HSE06 run on tetragonal La2PdPtGe2N2 [P-4m2], +1.6% [110] uniaxial strain finished: average DOS within approximately ±0.2 eV of the Fermi level = 0.295 states/eV per atom
HSE06 run on C15 HfFe2 finished: average DOS within approximately ±0.2 eV of the Fermi level = 0.229 states/eV per atom, spin polarization near the Fermi level = 70.86 %, polycrystalline shear modulus in the Voigt-Reuss-Hill approximation = 94.32 GPa, Hill Young's modulus EH = 232.4 GPa, elastic stiffness constant C11 = 260.9 GPa, elastic stiffness constant C12 = 86.27 GPa
r2SCAN run on W4Nb5 [P-3m1] finished: average DOS within approximately ±0.2 eV of the Fermi level = 0.715 states/eV per atom
PBEsol run on CuAl2-type Cr2B, at a pressure of 3 GPa finished: average DOS within approximately ±0.2 eV of the Fermi level = 0.852 states/eV per atom
HSE06 run on tetragonal Cu2PtAl3 [P4/mmm] finished: average DOS within approximately ±0.2 eV of the Fermi level = 0.189 states/eV per atom
LDA run on tetragonal VAu5As [P4/mmm], same cell size and shape as VPd5As finished: average DOS within approximately ±0.2 eV of the Fermi level = 0.740 states/eV per atom, spin polarization near the Fermi level = 29.92 %, largest local spin magnetic moment μ_spin = 1.833 μB, MAE (positive for easy axis) = 0.184 meV atom⁻¹, magneto-crystalline anisotropy energy (MAE) per volume (positive values favour an easy axis) = 2.008 MJ/m³, orbital magnetic moment of the most magnetic element = 0.064 μB
rVV10 run on trigonal Zr2TiS2Se4 [P3m1], biaxially strained by -2% in the (0001) plane finished: average DOS within approximately ±0.2 eV of the Fermi level = 0.202 states/eV per atom, energy relative to the unstrained structure = 7.666 meV atom⁻¹, direction-averaged in-plane stress σip (positive for tension) = -2.689 GPa
HSE06+D3(BJ) run on tetragonal NbSiSe [P4/nmm] finished: average DOS within approximately ±0.2 eV of the Fermi level = 0.290 states/eV per atom
r2SCAN run on tetragonal GdSnO [P4/nmm] finished: average DOS within approximately ±0.2 eV of the Fermi level = 0.203 states/eV per atom, spin polarization near the Fermi level = 3.29 %, largest local spin magnetic moment μ_spin = 6.850 μB
LDA run on tetragonal Ca2CrO4 [I4/mmm] finished: average DOS within approximately ±0.2 eV of the Fermi level = 0.339 states/eV per atom, spin polarization near the Fermi level = 83.28 %, largest local spin magnetic moment μ_spin = 1.577 μB
rMS-RPBEl run on orthorhombic NiAl2Cu3 [Pmmm] finished: average DOS within approximately ±0.2 eV of the Fermi level = 0.292 states/eV per atom
r2SCAN+SOC run on monoclinic Pd7Sn3 [C2/m], biaxially strained by +1% in the (001) plane finished: average DOS within approximately ±0.2 eV of the Fermi level = 0.400 states/eV per atom
r2SCAN run on cubic Rh7Ag [Fm-3m], biaxially strained by +2.4% in the (001) plane finished: average DOS within approximately ±0.2 eV of the Fermi level = 1.500 states/eV per atom, energy relative to the unstrained structure = 16.19 meV atom⁻¹, direction-averaged in-plane stress σip (positive for tension) = 7.263 GPa
r2SCAN run on Li4Zn3 [P6/mmm] finished: average DOS within approximately ±0.2 eV of the Fermi level = 0.313 states/eV per atom, energy per atom referenced to the I4/mmm structure = -53.87 meV atom⁻¹
AM05 run on tetragonal Ta3WFe2 [P4/mmm] finished: average DOS within approximately ±0.2 eV of the Fermi level = 0.798 states/eV per atom, spin polarization near the Fermi level = 31.54 %, largest local spin magnetic moment μ_spin = 0.838 μB
HSE06 run on cubic Laves phase UAl2, +1% [001] uniaxial strain finished: average DOS within approximately ±0.2 eV of the Fermi level = 0.330 states/eV per atom, spin polarization near the Fermi level = -18.01 %, largest local spin magnetic moment μ_spin = 2.530 μB
PBEsol run on tetragonal Mg4ZnGa [P4/mmm], +1.5% [100] uniaxial strain finished: average DOS within approximately ±0.2 eV of the Fermi level = 0.390 states/eV per atom, energy relative to the unstrained structure = 0.539 meV atom⁻¹, uniaxial stress σ (positive in tension) = 0.660 GPa
LDA run on rhombohedral Ga2AsSb [R3m], biaxially strained by -1% in the (10-10) plane finished: average DOS within approximately ±0.2 eV of the Fermi level = 0.031 states/eV per atom
SCAN+rVV10 run on CrB-type VB, -0.75% [100] uniaxial strain finished: average DOS within approximately ±0.2 eV of the Fermi level = 0.283 states/eV per atom, Fermi-surface average of vF = 4.224 10⁵ m/s, energy relative to the unstrained structure = 0.746 meV atom⁻¹, uniaxial stress σ (positive in tension) = -3.824 GPa
PBEsol run on Pd3InSn2 [P-6m2], at 2 GPa finished: average DOS within approximately ±0.2 eV of the Fermi level = 0.479 states/eV per atom
optB88-vdW run on trigonal ZnBi2 [P-3m1], shear strain of +5.4% between the [1-100] and [0001] directions (remark: doubtful: the cells may differ in a second way, such as a distortion that only some of them made, so their differences needn't come from the stated change) finished: average DOS within approximately ±0.2 eV of the Fermi level = 0.426 states/eV per atom
HSE06 run on PdNiInSn [P4mm], -3.6% uniaxial strain along [001], other dimensions held finished: average DOS within approximately ±0.2 eV of the Fermi level = 0.250 states/eV per atom, Fermi-surface average of vF = 9.486 10⁵ m/s
r2SCAN run on Ru2CoPt4Ti [P4/mmm] (remark: not the ground state) finished: average DOS within approximately ±0.2 eV of the Fermi level = 0.705 states/eV per atom, spin polarization near the Fermi level = -7.19 %, largest local spin magnetic moment μ_spin = 2.300 μB
HSE06 run on tetragonal Ba2Cu2AsSbF2 [P4mm], biaxially strained by -1.2% in the (001) plane finished: average DOS within approximately ±0.2 eV of the Fermi level = 0.239 states/eV per atom
optB88-vdW run on trigonal ReTi2S2Se4 [P3m1] finished: average DOS within approximately ±0.2 eV of the Fermi level = 0.421 states/eV per atom
HISS+SOC run on TaNbTe4 [R3m] finished: average DOS within approximately ±0.2 eV of the Fermi level = 0.508 states/eV per atom
OFR2 run on tetragonal V2Pd3 [I4/mmm] finished: average DOS within approximately ±0.2 eV of the Fermi level = 1.010 states/eV per atom
PBEsol run on cubic MnCo [Pm-3m] finished: average DOS within approximately ±0.2 eV of the Fermi level = 0.900 states/eV per atom, Fermi-surface average of vF = 3.222 10⁵ m/s, spin polarization near the Fermi level = 81.13 %, largest local spin magnetic moment μ_spin = 2.732 μB, MAE (positive for easy axis) = 0.000 meV atom⁻¹, magneto-crystalline anisotropy energy (MAE) per volume (positive values favour an easy axis) = 0.000 MJ/m³
SCAN run on rhombohedral PtP [R-3m] finished: average DOS within approximately ±0.2 eV of the Fermi level = 0.480 states/eV per atom, Fermi-surface average of vF = 6.570 10⁵ m/s
PBEsol run on A15 V3Sn finished: average DOS within approximately ±0.2 eV of the Fermi level = 1.599 states/eV per atom, polycrystalline shear modulus in the Voigt-Reuss-Hill approximation = 10.06 GPa, Hill Young's modulus EH = 29.63 GPa, elastic stiffness constant C11 = 218.4 GPa, elastic stiffness constant C12 = 159.1 GPa, elastic stiffness constant C44 = 3.88 GPa
r2SCAN run on tetragonal InPd6Te [P4/mmm] finished: average DOS within approximately ±0.2 eV of the Fermi level = 0.460 states/eV per atom, polycrystalline shear modulus in the Voigt-Reuss-Hill approximation = 44.01 GPa, Hill Young's modulus EH = 120.5 GPa, elastic stiffness constant C11 = 200.9 GPa, elastic stiffness constant C12 = 131.3 GPa, elastic stiffness constant C13 = 131.5 GPa
BEEF-vdW run on Heusler FeCo2Ga, at a pressure of 3 GPa finished: average DOS within approximately ±0.2 eV of the Fermi level = 0.271 states/eV per atom, Fermi-surface average of vF = 6.199 10⁵ m/s, spin polarization near the Fermi level = 56.07 %, largest local spin magnetic moment μ_spin = 2.764 μB